N on O's site near the interface of amorphous Al2O3 on amorphous InGa3Zn2O8, 0.2 Å into the amorphous InGa3Zn2O8 from interface 1, at a site bonded to 1 Al + 1 Ga + 1 Zn | HSE06 (remark: one site in one model; the glass itself may hold the carrier; a nearby site is lower; a lower state of another sort isn't counted; includes a wider rearrangement of the stack; not converged with the cell's size; an unsure charge correction; its depth differs with its charge; this method missed its lab check) | transition level above valence band of amorphous InGa3Zn2O8 (+5/+4) 0.56 eV | transition level below conduction band of amorphous InGa3Zn2O8 (+5/+4) 2.30 eV | transition level above valence band of amorphous Al2O3 (+5/+4) 0.30 eV | transition level below conduction band of amorphous Al2O3 (+5/+4) 5.14 eV
N_O point defect close to the interface of amorphous HfO<sub>2</sub> on amorphous InGa<sub>3</sub>Zn<sub>2</sub>O<sub>8</sub>, site with 2 Hf and 1 In neighbors in amorphous InGa<sub>3</sub>Zn<sub>2</sub>O<sub>8</sub>, 0.1 Å away from interface 1 | TASK (remark: one site in one model; the glass itself may hold the carrier; includes a wider rearrangement of the stack; not converged with the cell's size; the same calculation in HSE06 missed its lab check) | transition level above valence band of amorphous InGa3Zn2O8 (+4/+3) 0.72 eV | transition level above valence band of amorphous InGa3Zn2O8 (+3/+2) 2.38 eV | transition level above valence band of amorphous InGa3Zn2O8 (+2/-1) 2.25 eV